Computed values

According to an independent-particle absorption spectrum (r2SCAN, shifted to HSE06's gap), HfSi₂PoO₈ [I-4m2] (gap: HSE06, wavelength: 589, thickness: 500) has an Abbe coefficient of 37.8.

According to an independent-particle absorption spectrum (r2SCAN+rVV10, shifted to HSE06's gap), Cd₂(PO₄)(OH) [P-1] (gap: HSE06, wavelength: 589, thickness: 500) has an Abbe coefficient of 50.2.